Computed values

LaAgOSe (space group No. 129)
functional: PBEsol
formation enthalpy: -2.06 eV per atom